First-principles data

Formula, Symmetry, Case, Theory, Remark, Fault energy [mJ/m²]
hexagonal InN, P6_3mc, "I1 stacking fault on (0001), free-electron density of 2×10²⁰ /cm³", PBEsol on r2SCAN geometries, not checked against measurements, 32.9
intrinsic SF on (111) in random-alloy ZB Ga0.5Al0.5Sb, -, segregation not included, HSE06 on r2SCAN geometries, the same calculation in r2SCAN missed its lab check, 33.3
cubic ZnSe, F-43m, "antiphase boundary on (110), after in-plane rigid-body translation from the ideal structure, hole concentration 2×10²⁰ cm⁻³", LDA on r2SCAN geometries, not checked against measurements, 1760
cubic GaSb, F-43m, "coherent twin boundary on (111), rotational twin, 3% compressive strain normal to the plane, including the work against the corresponding constant stress", PBEsol on r2SCAN geometries, not checked against measurements, 27.0
hexagonal Sc, P6_3/mmc, I1 stacking fault on (0001), PBEsol on r2SCAN geometries, not checked against measurements, 77.9
hexagonal SiC, P6_3mc, "single Shockley stacking fault (4,2) on (0001), 6H stacking, Zhdanov sequence taken in the direction of the Si face, electron density of 2×10²⁰ /cm³ in the conduction band", LDA on r2SCAN geometries, not checked against measurements, -8.9
cubic Al3Sc, Pm-3m, "complex stacking fault on (111), rigid-body shift (1/6)[11-2]", PBEsol on r2SCAN geometries, the same calculation in r2SCAN missed its lab check, 523
cubic Nb, Im-3m, "coherent twin boundary on (112), at +2% equibiaxial in-plane strain, after lateral sliding from ideal registry", LDA on r2SCAN geometries, not checked against measurements, 275
Y, P63/mmc, coherent twin boundary on (10-11), RPBE on r2SCAN geometries, not checked against measurements, 67.9
hexagonal ZnO, P6_3mc, "I1 stacking fault on (0001), free-electron density of 2×10²⁰ /cm³", PBEsol on r2SCAN geometries, not checked against measurements, 25.6
cubic Ge, Fd-3m, "coherent twin boundary on (111), p-type, carrier concentration 2×10²⁰ cm⁻³", r2SCAN meta-GGA, not checked against measurements, 34.9
cubic NiAl, Pm-3m, "antiphase boundary on (112), rigid-body shift (1/2)[11-1]", r2SCAN meta-GGA, this method missed its lab check, 826
hexagonal Ti, P6_3/mmc, coherent twin boundary on (10-11), PBEsol on r2SCAN geometries, not checked against measurements, 123
cubic ZnTe, F-43m, "antiphase boundary on (110), free-electron density of 10×10²⁰ /cm³", LDA on r2SCAN geometries, not checked against measurements, 746
cubic InSb, F-43m, "twin lamella three spacings thick on (111), both interfaces combined", LDA on r2SCAN geometries, not checked against measurements, 36.6
cubic Cu3Au, Pm-3m, "coherent twin boundary on (111), 2% biaxial compressive strain in the plane", RPBE on r2SCAN geometries, not checked against measurements, 16.3